| crystal | case | functional | remark | result |
|---|---|---|---|---|
| amorphous InGaZnO4 | O atom (neighbours Zn at 1.94 Å (which has 5 O), Ga at 2.00 Å (5 O), Zn at 2.05 Å (4 O), In at 2.11 Å (6 O); 2.43 Å from the defect) at interstitial H (charge -1; as H on metal; nearest metals Zn at 1.7 Å, Ga at 1.9 Å, In at 3.0 Å, In at 3.3 Å and Zn at 3.4 Å) | HSE06 on r²SCAN geometries | such values missed their lab check; a learned potential made the glass; usually not the lowest form at this charge | ¹⁷O quadrupolar coupling constant C_Q -2.46 MHz; EFG asymmetry parameter η 0.62 |
| non-crystalline HfO2 with 6.7 surface OH groups per square nanometer | reaction O-H* + Ru(EtCp)(NC4H4) → O-Ru(EtCp)* + pyrrole (Ru(EtCp)(NC4H4) = (ethylcyclopentadienyl)(pyrrolyl)ruthenium), cell footprint 1.19 nm² | r²SCAN+rVV10 | this method missed its lab check on barriers; one patch of a glass that a learned potential made | energy barrier with respect to the adsorbed state 1.72 eV; apparent barrier (transition state vs. separated reactants) -0.17 eV |
| gas-phase dissociative electron attachment e⁻ + Ti(vinyl)Cl3 → TiCl3 + C2H3⁻ | - | r²SCAN-D4//ωB97X-D3(BJ) | not checked against measurements | thermodynamic threshold energy at 0 K 2.16 eV |
| MeOH adsorbed on Si(100)-(2×1), with one Cl on each dimer atom | coverage 0.85 × 10¹⁴ cm⁻², molecular state | RPA@PBEsol//r²SCAN+rVV10 | not checked against measurements | electronic adsorption energy ΔE_ads, exothermic negative -0.16 eV |
| 4H-SiC | Sc_Si–H_i center, 4H polytype, charge -2, Cs symmetry, local vibrational mode: the highest of 3, mainly a stretch of Sc-H | DFT-r2SCAN | - | H→D isotope shift of the defect's harmonic vibrational frequency -479.2 cm⁻¹; ratio of harmonic wavenumbers before and after replacing the H atom in the defect with deuterium 1.395 |
| bare W(110) | reaction C2H5S* → C2H5* + S* at a full inhibitor layer of ethanethiol (bound by EtSH → C2H5S* + ½ H2; 6.1 per nm²), 1.48 nm² cell | optB88-vdW//r²SCAN+rVV10 | r2SCAN+rVV10 missed its lab check on layers' densities and losses; other bonds change too; the products may lie far above their lowest places | reaction energy with products adsorbed -0.22 eV |
| t-phase Hf0.5Zr0.5O2 (P42/nmc) with 3.12% Zn (cation-site basis) and 1.56% compensating O vacancies (O-site basis) | -2% biaxial strain relative to the polar phase's (111) plane, lowest-energy orientation for this phase, one Zr16Hf15ZnO63 SQS cell | r²SCAN+rVV10 | not checked against measurements; the tetragonal cell is distorted, and is tetragonal only on average | computed bandgap energy (counting any defect levels) 4.40 eV |
| the gas-phase dissociation MoO2FCl⁻ → MoO2F + Cl⁻ | - | ωB97M-V//ωB97X-D3(BJ) | not checked against measurements | energy of dissociation at 0 K 3.07 eV |
| H2O/amorphous Al2O3 adsorption system with a bare substrate | coverage 0.90 per nm², reacted: split into OH (on Al) and H (on O), 1 O-H bond opened | RPBE-D3//r²SCAN+rVV10 | not checked against measurements; one small patch, and a learned potential made the glass; other products may be lower | reactive adsorption energy E_ads vs. gas-phase adsorbate (more negative = stronger binding) -1.83 eV |
| cubic In2O3 | Mg_In–V_O center, ground-state configuration in each charge state | DFT-HSE06 | not checked against measurements | lowest principal value of the elastic dipole tensor for q = +1, E_F = E_VBM (positive = expansive) -4.7 eV; intermediate principal value of the force dipole tensor (elastic dipole, positive for dilation of the crystal) in the +1 charge state, E_F at the valence band top -1.1 eV; maximum principal elastic dipole, charge +1, E_F − E_VBM = 0 (positive for expansion) -0.1 eV |
| SiH2N(CH3)2 adsorbed on Co/Si-terminated CoSi(100) | - | RPBE//rev-vdW-DF2 | the same calculation in rev-vdW-DF2 missed its lab check | E_f (vs. CH4(g), NH3(g), SiH4(g), H2(g)) 1.27 eV |
| free-standing (100) slab of polar orthorhombic (Pca21) Hf0.5Zr0.5O2 with 6 cation layers | polar c axis, alternating Hf and Zr planes, under +1.5% biaxial strain, clean surfaces | HSE06 on r²SCAN+rVV10 geometries | not checked against measurements | energy of the corresponding bulk at the same strain with respect to unstrained monoclinic (P21/c) bulk 88.1 meV per cation |